crystal & case & theory & remark & result \\
\hline
amorphous InGaZnO4 of low density (5.24 g/cm³) & O atom (bonded to 2 Ga and 1 Zn; 2.96 Å from the defect) at an O vacancy (charge 0; the missing O was bonded to 2 In and 2 Zn; nearest metals In at 1.8 Å, In at 2.2 Å, Zn at 2.5 Å and Zn at 2.6 Å) & LAK on r2SCAN geometries & such values missed their lab check; a learned potential made the glass & quadrupole coupling C_Q of ¹⁷O 3.62 MHz \\
amorphous InGaZnO_x (In/Ga/Zn molar ratio 3/1/1) & O atom (bonded to 2 In, 1 Ga and 1 Zn; to 2 In and 1 Zn without the defect; 1.64 Å from the defect) at an O vacancy holding one H (charge -1; as H on metal; the missing O was bonded to 2 In and 1 Zn; nearest metals Ga at 1.1 Å, Zn at 1.8 Å, Zn at 2.0 Å, In at 3.3 Å and Zn at 3.4 Å) & LAK on r2SCAN geometries & such values missed their lab check; a learned potential made the glass; it may ionize in a larger cell; metals trap two of the electrons, and in HSE06 such forms are almost never as stable as charge +1 & quadrupole coupling C_Q of ¹⁷O -2.63 MHz \\
amorphous In-Ga-Zn oxide (In:Ga:Zn = 2:1:3) & O atom (bonded to 1 In and 2 Zn; to 2 In and 2 Zn without the defect; 2.75 Å from the defect) at interstitial H (charge -1; as a hydroxyl; nearest metals Zn at 2.5 Å, Zn at 2.5 Å, Zn at 2.6 Å, In at 2.7 Å and In at 2.7 Å) & LAK on r2SCAN geometries & such values missed their lab check; a learned potential made the glass; metals trap two of the electrons, and in HSE06 such forms are almost never as stable as charge +1; includes a lasting rearrangement of the glass & quadrupole coupling C_Q of ¹⁷O 3.73 MHz \\
amorphous In-Ga-Zn oxide (In:Ga:Zn = 4:2:3) & O atom (bonded to 1 In, 1 Ga and 1 Zn; 3.06 Å from the defect) at interstitial H (charge -1; as H on metal; nearest metals In at 1.9 Å, Ga at 2.0 Å, Ga at 2.1 Å, Ga at 2.8 Å and Zn at 3.4 Å) & LAK on r2SCAN geometries & such values missed their lab check; a learned potential made the glass; usually not the lowest form at this charge & quadrupole coupling C_Q of ¹⁷O 4.55 MHz \\
amorphous InGaZnO_x (In/Ga/Zn molar ratio 1/3/6) & O atom (bonded to 1 Ga and 2 Zn at 1.85 to 1.94 Å) (the lower in coupling of 2 such), melt-quench model no. 3, without defects & LAK on r2SCAN geometries & such values missed their lab check; a learned potential made the glass & quadrupole coupling C_Q of ¹⁷O 4.86 MHz \\
amorphous InGaZnO_x (In/Ga/Zn molar ratio 2/1/1) & O atom (bonded to 2 In, 1 Ga and 1 Zn at 1.86 to 2.46 Å), melt-quench model no. 7, without defects & LAK on r2SCAN geometries & such values missed their lab check; a learned potential made the glass & quadrupole coupling C_Q of ¹⁷O -4.35 MHz \\
amorphous In-Ga-Zn oxide (In:Ga:Zn = 1:1:2) & O atom (bonded to 1 In and 3 Zn; 2.80 Å from the defect) at interstitial H (charge -1; as H on metal; nearest metals Zn at 1.8 Å, In at 1.9 Å, Zn at 2.9 Å, Ga at 3.0 Å and Zn at 3.2 Å) & r2SCAN meta-GGA & such values missed their lab check; a learned potential made the glass; usually not the lowest form at this charge; the sign means little, as η is near 1 & quadrupole coupling C_Q of ¹⁷O -3.82 MHz; field-gradient asymmetry η 0.94 \\
amorphous InGaZnO_x (In/Ga/Zn molar ratio 2/3/1) & O atom (bonded to 2 Ga and 2 Zn; 2.64 Å from the defect) at an O vacancy holding one H (charge -1; as H on metal; the missing O was bonded to 1 In and 2 Ga; nearest metals Ga at 2.0 Å, In at 2.1 Å, Ga at 2.2 Å, Ga at 2.6 Å and Ga at 3.4 Å) & LAK on r2SCAN geometries & such values missed their lab check; a learned potential made the glass; it may ionize in a larger cell; metals trap two of the electrons, and in HSE06 such forms are almost never as stable as charge +1 & quadrupole coupling C_Q of ¹⁷O -1.95 MHz \\